Simulation summary

Task: estimate the HSE06 with r2SCAN's spin-orbit shift result for monolayer MoSeTe stacked on monolayer MoSe2.
Answer: theoretical lower sheet's gap 1.795 eV and theoretical upper sheet's gap 1.592 eV

Q: What does HSE06 with r2SCAN's spin-orbit shift give for monolayer Cu2WS4 stacked on monolayer HfSe3?
A: The theoretical lower sheet's gap is 1.053 eV and the theoretical upper sheet's gap is 2.485 eV.